At the DFT-HSE06 level, the (V<sub>B</sub>–V<sub>N</sub>) defect complex in c-boron nitride (most stable configuration of each charge state) (remark: not checked against measurements) shows a ΔV<sub>rel</sub> (q = -1, E<sub>F</sub> = E<sub>V</sub>) of -1.1 Å^3, a defect relaxation volume in charge state -1 at E<sub>F</sub> = E<sub>CBM</sub> of -1.6 Å^3, a lowest (most negative or least positive) strain derivative of the formation energy among defect orientations, (001) biaxial tension, charge state -1, Fermi level at the valence band maximum of 4 meV/%, a biaxial strain coefficient of the defect formation energy ((001) plane, tensile positive), highest value over all orientations, charge state -1, Fermi energy at the valence-band edge of 63 meV/%, a strain derivative of the defect formation energy for uniaxial stress along [110] (tensile strain positive), charge state -1, E<sub>F</sub> at the VBM, minimum over defect orientations of -7 meV/% and a maximum strain derivative of the defect formation energy over orientations, uniaxial tension along [110], charge state -1, Fermi level at the VBM of 70 meV/%.

At the DFT-r2SCAN level, the (B<sub>C</sub>–B<sub>Si</sub>) defect complex in 4H-carborundum (P6<sub>3</sub>mc, hexagonal) (most stable configuration of each charge state) (remark: the pair may not be bound; not checked against measurements) shows a ΔV<sub>rel</sub> (q = -2, E<sub>F</sub> = E<sub>V</sub>) of -0.8 Å^3, a defect relaxation volume in charge state -2 at E<sub>F</sub> = E<sub>CBM</sub> of -1.5 Å^3, a ∂E^f/∂ε<sub>biax</sub>, (001) plane, tensile ε > 0, q = -2, E<sub>F</sub> = VBM of 87 meV/%, a strain derivative of the defect formation energy for uniaxial stress along [100] (tensile strain positive), charge state -2, E<sub>F</sub> at the VBM, minimum over defect orientations of 33 meV/% and a maximum strain derivative of the defect formation energy over orientations, uniaxial tension along [100], charge state -2, Fermi level at the VBM of 37 meV/%.

According to DFT-r2SCAN, the point defect Zn<sub>C</sub> in diamond (carbon) (most stable configuration of each charge state) has a ΔV<sub>rel</sub> (q = -1, E<sub>F</sub> = E<sub>V</sub>) of 10.3 Å^3, a defect relaxation volume in charge state -1 at E<sub>F</sub> = E<sub>CBM</sub> of 9.4 Å^3, a ∂E^f/∂ε<sub>biax</sub>, (001) plane, tensile ε > 0, q = -1, E<sub>F</sub> = VBM of -516 meV/%, a strain derivative of the defect formation energy for uniaxial stress along [110] (tensile strain positive), charge state -1, E<sub>F</sub> at the VBM, minimum over defect orientations of -294 meV/% and a maximum strain derivative of the defect formation energy over orientations, uniaxial tension along [110], charge state -1, Fermi level at the VBM of -215 meV/%.

According to DFT-HSE06, C on O's site in monoclinic HfO2 (P21/c) (in its lowest form at each charge) (remark: not checked against measurements) has a ΔV<sub>rel</sub> (q = -2, E<sub>F</sub> = E<sub>V</sub>) of 7.8 Å^3, a defect relaxation volume in charge state -2 at E<sub>F</sub> = E<sub>CBM</sub> of 7.6 Å^3, a ∂E^f/∂ε<sub>biax</sub>, (001) plane, tensile ε > 0, q = -2, E<sub>F</sub> = VBM of -164 meV/% and a strain derivative of the defect formation energy under uniaxial tension along [100], charge state -2, Fermi level at the VBM of -128 meV/%.

According to DFT-HSE06, the point defect Ga<sub>i</sub> in α-gallium mononitride (most stable configuration of each charge state) (remark: not checked against measurements) has a ΔV<sub>rel</sub> (q = +2, E<sub>F</sub> = E<sub>V</sub>) of 18.1 Å^3, a defect relaxation volume in charge state +2 at E<sub>F</sub> = E<sub>CBM</sub> of 30.3 Å^3, a ∂E^f/∂ε<sub>biax</sub>, (001) plane, tensile ε > 0, q = +2, E<sub>F</sub> = VBM of -314 meV/% and a strain derivative of the defect formation energy under uniaxial tension along [100], charge state +2, Fermi level at the VBM of -107 meV/%.

At the DFT-r2SCAN level, the point defect Ca<sub>i</sub> in InGaZnO<sub>4</sub> (indium gallium zinc oxide) (P2/m, monoclinic) (cation-ordered cell, lowest-energy image of the migration path) (remark: a rival form or path lies close; not checked against measurements) shows a ΔV<sub>rel</sub> (q = +2, E<sub>F</sub> = E<sub>V</sub>) of 28.9 Å^3 and a defect relaxation volume in charge state +2 at E<sub>F</sub> = E<sub>CBM</sub> of 35.3 Å^3.

According to RPBE, the (In<sub>Ta</sub>–V<sub>Ta</sub>) defect complex in WC-type tantalum(III) nitride (in the lowest-energy configuration along its migration path) (remark: a rival form or path lies close; not checked against measurements) has an Ω<sub>rel</sub> of 1.1 Å^3.

According to DD-r²SCAN, the (V<sub>Hf</sub>–V<sub>O</sub>) defect complex in ordered Hf<sub>0.5</sub>Zr<sub>0.5</sub>O<sub>2</sub> (Pc, monoclinic) (ordered alloy, lowest-energy configuration for each charge state) (remark: not checked against measurements) has a ΔV<sub>rel</sub> (q = -3, E<sub>F</sub> = E<sub>V</sub>) of 7.3 Å^3 and a defect relaxation volume in charge state -3 at E<sub>F</sub> = E<sub>CBM</sub> of 0.8 Å^3.

According to DD-r²SCAN, the point defect Hf<sub>Mg</sub> in MgO (magnesium monoxide) (Fm-3m, cubic) (most stable configuration of each charge state) (remark: not checked against measurements) has a ΔV<sub>rel</sub> (q = +1, E<sub>F</sub> = E<sub>V</sub>) of 8.7 Å^3 and a defect relaxation volume in charge state +1 at E<sub>F</sub> = E<sub>CBM</sub> of 19.1 Å^3.

According to DFT-r2SCAN, Co on Si's site in zinc-blende SiGe (F-43m) (an ordered alloy, in its lowest form at each charge) (remark: not checked against measurements) has a relaxation volume ΔV<sub>rel</sub> of the 0 charge state of -4.1 Å^3, a lower bound over defect orientations of the formation energy change per unit tensile biaxial strain in the (001) plane, defect charge 0 of -12 meV/%, a (dE_f/dε_∥)_max over orientations, (001) biaxial strain, tension positive, q = 0 of 107 meV/%, a dE_f/dε for uniaxial stress ∥ [110] (ε > 0 in tension, q = 0, min. over orientations) of -6 meV/% and a strain derivative of the defect formation energy for uniaxial stress along [110] (tensile strain positive), charge state 0, maximum over defect orientations of 52 meV/%.

According to DFT-r2SCAN, the point defect N<sub>i</sub> in monoclinic zirconium(IV) oxide (most stable configuration of each charge state) (remark: not checked against measurements) has a ΔV<sub>rel</sub> (q = +1, E<sub>F</sub> = E<sub>V</sub>) of 2.2 Å^3, a defect relaxation volume in charge state +1 at E<sub>F</sub> = E<sub>CBM</sub> of 2.3 Å^3, a ∂E^f/∂ε<sub>biax</sub>, (001) plane, tensile ε > 0, q = +1, E<sub>F</sub> = VBM of -76 meV/% and a strain derivative of the defect formation energy under uniaxial tension along [100], charge state +1, Fermi level at the VBM of 9 meV/%.

At the DFT-r2SCAN level, the point defect Cl<sub>i</sub> in anatase (titanium(IV) oxide) (in the lowest-energy configuration along its migration path) (remark: a rival form or path lies close; not checked against measurements) shows a ΔV<sub>rel</sub> (q = +1, E<sub>F</sub> = E<sub>V</sub>) of 12.9 Å^3 and a defect relaxation volume in charge state +1 at E<sub>F</sub> = E<sub>CBM</sub> of 12.4 Å^3.